Calculated properties

## monoclinic HfO₂(010) slab contacted on both sides by TiN(001), O atom (bonded to 3 Hf at 1.99 to 2.15 Å; 2.6 Å from the defect's centre; 4.1 Å into the monoclinic HfO2(010) from the electrode's outer plane) at interstitial N (2.1 Å into the monoclinic HfO2(010) from the electrode's outer plane) in a stack
PBEsol ΔSCF on r2SCAN geometries results
remark: atoms' shifts narrowly missed their lab check; one small model of the interface; the stack has a lower, rebuilt form; includes a wider rearrangement of the stack; atoms move off their sites; the oxide's binding energies are probably too high
EB(O 1s) relative to EF, calibrated to one measured peak: 530.92 eV

## a-InGaO (In:Ga = 3:1), In atom (bonded to 5 O; 3.19 Å from the defect) at an O vacancy (charge +2; the missing O was bonded to 2 In and 1 Ga; nearest metals In at 2.4 Å, In at 2.5 Å, Ga at 3.0 Å, In at 3.2 Å and Ga at 3.4 Å)
HSE06 on r2SCAN geometries results
remark: such values missed their lab check, which had only other elements; a learned potential made the glass
C_Q (e²qQ/h) of ¹¹⁵In: 245 MHz

## I atom adsorbed on the N/Ti-terminated (100) surface of TiN
RPBE//rev-vdW-DF2 results
remark: the same calculation in rev-vdW-DF2 missed its lab check on binding energies
adsorption free energy in the harmonic approximation at 200 °C and 10 Pa: -1.58 eV
adsorption free energy in the harmonic approximation at 300 °C and 10 Pa: -1.38 eV
adsorption free energy in the harmonic approximation at 400 °C and 10 Pa: -1.18 eV

## amorphous multicomponent oxide with In, Ga and Zn cations in a mole ratio of 3:1:2, O atom (bonded to 2 In and 2 Zn; 3.08 Å from the defect) at an O vacancy holding one H (charge +1; as H on metal; the missing O was bonded to 1 In, 1 Ga and 2 Zn; nearest metals Zn at 2.0 Å, Zn at 2.0 Å, In at 2.5 Å, Ga at 2.9 Å and Ga at 3.2 Å)
DFT (r2SCAN) results
remark: not checked against measurements; a learned potential made the glass; without the cell's charged background, about 0.2 eV higher per unit of positive charge; with the core hole its sign may differ
O 1s binding energy shift in the initial-state approximation, relative to the O mean in the pristine film: 0.56 eV
initial-state O 1s core-level binding energy shift relative to the same atom in the defect-free structure: -0.11 eV

## aqueous-phase complexation reaction Hf(OH)₄(H₂O)₂ + HCO₃⁻ + H⁺ ⇌ Hf(CO₃)(OH)₂(H₂O)₃ + H₂O, ligand, in any protonation state: carbonate
PBE0-D3(BJ)/SMD//B3LYP-D4 with no outer waters and a literature proton hydration energy results
remark: not checked against measurements, and ωB97M-V/SMD's mean absolute error on binding constants is 8.1 log units
logarithm of the equilibrium constant (log_10 K) at 25 °C: 11.3

## polar orthorhombic (Pca21) HfO2 with Al on 6.25% of the cation sites and compensating vacancies on 1.56% of the O sites, (001) film at -3% biaxial strain, one quasi-random Hf30Al2O63 cell
DFT (LDA) results
remark: not checked against measurements
lattice parameter a: 5.012 Å
b lattice parameter: 4.810 Å
cell parameter c: 5.091 Å

## pair of neutral Zn and Cs atoms in vacuum, in the lowest electronic state located
scalar-relativistic r2SCAN results
energy difference ΔE between the second-lowest and lowest electronic configurations found at a separation of 0.5 Å: 0.91 eV
energy difference ΔE between the second-lowest and lowest electronic configurations found at a separation of 0.6 Å: 0.41 eV
energy difference ΔE between the second-lowest and lowest electronic configurations found at a separation of 0.8 Å: 0.32 eV
energy difference ΔE between the second-lowest and lowest electronic configurations found at a separation of 0.9 Å: 0.68 eV
energy difference ΔE between the second-lowest and lowest electronic configurations found at a separation of 1 Å: 0.79 eV
energy difference ΔE between the second-lowest and lowest electronic configurations found at a separation of 1.1 Å: 0.72 eV

## Al at the coincidence interface of Ru(0001) with β-Si₃N₄(0001), 1 solute per 1.58 nm², 25:3 surface unit cell match, twist angle 30°, Si₃N₄ strain 2.6% and 2.6%
DFT (r2SCAN) results
remark: not checked against measurements; an idealized interface, with no sites tried inside the Si3N4; may not be fully relaxed; includes a transfer of charge that parted faces wouldn't have
fracture-surface segregation energy of a solute from a substitutional site in bulk Ru to the Si₃N₄ fracture surface, negative if bound: 0.85 eV

## reaction RuO4* → RuO3* + O* on Al-terminated RuAl(100) precovered with 4.7 C2H5 per nm², lateral cell area: 1.07 nm²
harmonic transition-state theory on rev-vdW-DF2 results
remark: this method missed its lab check on clean surfaces' barriers; the layer rearranges into a higher form than its reference, and a lower one may exist; only an estimate, as no saddle converged; may be too fast, as any rise to the separated fragments isn't counted
log10 k_fwd (s⁻¹) at 200 °C: 10.7
log10 k_fwd (s⁻¹) at 300 °C: 11.1
log10 k_fwd (s⁻¹) at 400 °C: 11.3
log10 of the reactive sticking probability at 300 °C, assuming no blocking by the layer: 0.0

## quartz (SiO₂) [P3₂21], Hᵢ–Hf(Si) center, total magnetic moment 1 μB for q = 0 and 0 μB for q = -1, metastable configuration at q = -1
HISS + one-dimensional multiphonon theory with HSE06 coupling results
remark: one charge is never the lowest (negative U); one vibration describes it poorly; such values missed their lab check badly, and real capture can be far faster
direct multiphonon electron capture cross-section at 300 K, charge state 0: 1.8e-18 cm²

## decomposition of surface-bound SiSiSi to surface-bound Si₂ and silicon adatom on Mo(110)
rev-vdW-DF2 results
remark: this method missed its lab check; no saddle, as the path falls straight to the products
energy of the highest point on the proposed path relative to the adsorbed reactant: 0.53 eV

## diffusion of the Ge interstitial or interstitialcy along the Σ7 (321)[-111] symmetric tilt grain boundary in diamond-cubic Si, in the 0 charge state
DD-PBE0 results
remark: not checked against measurements
energy of the segregated defect minus that of the same defect in bulk Si: -2.47 eV

## Cu₂O(100) model of the Cu native oxide, with 5.6 bridging OH sites per nm², reaction BuPO3H2 → O2P(OH)Bu* + H* (by O-H scission; BuPO3H2 = butylphosphonic acid), slab cell with a surface area of 1.43 nm²
optB88-vdW//r2SCAN+rVV10 results
remark: not checked against measurements
reaction energy to the adsorbed products, relative to the separated reactants: -1.56 eV

## gas-phase dissociation BMe2(NSi2H6)⁺ → BMe(NSi2H6) + CH3⁺
ωB97M-V//ωB97X-D3(BJ) results
remark: not checked against measurements
D(0 K): 5.22 eV

## clean Ru(0001), Mo atom (in Cl4Mo; bonded to 4 Cl, and to Ru of the surface) of the adsorbed product of the step MoCl5 → MoCl4* + Cl*, adsorbate coverage of 0.99 per nm²
PBEsol ΔSCF on r2SCAN+rVV10 geometries results
remark: not checked against measurements; the product may have lower forms; about the mean of a spin-split line; less sure for a transition metal in a compound
Mo 3d5/2 binding energy plus the adsorbate-free surface's work function minus the 3d5/2 binding energy of Mo bonded to 6 C in gaseous molybdenum hexacarbonyl: -1.52 eV

## clean Cu(111), reaction [C5H7O2]* + Ru(tmm)(CO)3 → [C5H7O2]Ru(tmm)(CO)2* + CO (Ru(tmm)(CO)3 = tricarbonyl(trimethylenemethane)ruthenium) at a full inhibitor layer of acetylacetone (enol) (bound by Hacac → C5H7O2* + ½ H2; 2.7 per nm²), 1.48 nm² slab cell, gas phase at 10 Pa
transition-state theory on r2SCAN+rVV10 results
remark: not checked against measurements; from a constrained structure, not a true saddle; with estimated vibrations
log10(ν / s⁻¹) of the reaction out of the adsorbed state at 250 °C: 13.6
lg(k/s⁻¹) for the reaction starting from the adsorbed state, 250 °C: -6.8

## substitutional Cl at the O site in low-density amorphous InGaZnO₄ (ρ = 5.53 g/cm³), at an O site originally bonded to Zn at 2.07 Å, In at 2.09 Å, In at 2.15 Å, Zn at 2.17 Å, Fermi level at the conduction band minimum, against ½Cl2 and ½O2
hybrid DFT (HSE06) results
remark: a learned potential made the glass; not checked against measurements; one site in one model
formation energy at charge +1: 1.71 eV
formation energy at charge -1: 2.54 eV

## the gas-phase dissociative electron attachment e⁻ + SiCpCl3 → SiCl3 + Cp⁻
ωB97M-V//ωB97X-D3(BJ) results
remark: not checked against measurements
thermodynamic threshold energy at 0 K: 1.46 eV

## TaN [P6̄m2]
DFT (r2SCAN) results
average Bader charge of Ta: 1.62 e
average Bader charge of N: -1.62 e

## clean MgO(100) surface, ligand transfer O* + CCl4 → O-CCl3* + Cl*, which hands Cl to a top Mg atom (originally bonded to 5 O), A = 1.41 nm² per surface cell
HSE06-D3(BJ)//r2SCAN+rVV10 results
remark: not checked against measurements; a lower path may exist; a structure isn't fully relaxed; its electronic state is in doubt; the ligand ends on another atom; the saddle may be that of another motion; this method's largest rise lies between other states
forward activation barrier starting from the adsorbed reactant: 1.95 eV
ΔETS (relative to the separated reactants): 1.26 eV
reverse activation energy: 2.98 eV
overall activation energy, taken as the largest climb from any state to a later one: 2.06 eV

## unimolecular gas-phase decomposition of CHF₂CF₂CH₂F to CH₂FCF₂ + CHF₂, parent molecule: 1,1,2,2,3-pentafluoropropane
PBE0-D3(BJ)//ωB97X-D3(BJ) results
remark: not checked against measurements
bond dissociation energy D_0: 3.70 eV

## interstitial H in a stack of orthorhombic Hf0.5Zr0.5O2 between TiN(111) electrodes with 5.6 more O per nm², 5.6 Å from the electrode's outer plane at interface 1, in the orthorhombic Hf0.5Zr0.5O2, 6.3×10¹³ per cm²
hybrid DFT (HSE06) results
remark: one site in one model; run without spin
defect charge state q at the Fermi level of the electrode: -1 e
number of electrons donated to the metal gate by the defect, Bader partitioning: -0.44
nearest-neighbour distance of the H atom (H–Zr): 1.98 Å
Bader partial charge of H: -0.53 e

## BBr adsorbate on W(110)
optB88-vdW//rev-vdW-DF2 results
remark: the same calculation in rev-vdW-DF2 missed its lab check
E_form (ref. BH₃(g), HBr(g), H₂(g)): -2.55 eV

## equilibrium [CeF₃(H₂O)₃](aq) + F⁻(aq) ⇌ [CeF₄(H₂O)₂]⁻(aq) + H₂O
LC-ωPBE-D3(BJ)/SMD//B3LYP-D4 with no outer waters results
remark: the same calculation in ωB97M-V/SMD missed its lab check; the method's mean absolute error on like measurements is 8.8 log units
decadic logarithm of the complexation constant at 25 °C: 10.2